{"compound": "SrHOI", "space_group": "C2/m", "system": "neutral Sr vacancy, 32-atom cell", "method": "PBEsol", "remark": "doubtful: the moment doesn't fit the electron count, so bands are partly filled on this k-mesh", "net spin magnetic moment per cell [μ_B]": 1.305, "maximum spin magnetic moment on a single atom [μ_B]": 0.486}
{"compound": "Si₈C₇Ge", "space_group": "F-43m", "system": "phosphorus incorporated on the carbon sublattice (site 2 of 2), on 1 of 28 sublattice sites", "method": "r²SCAN+D3(BJ)", "remark": "doubtful: the moment doesn't fit the electron count, so bands are partly filled on this k-mesh", "net spin magnetic moment per cell [μ_B]": 0.750, "maximum spin magnetic moment on a single atom [μ_B]": 0.006}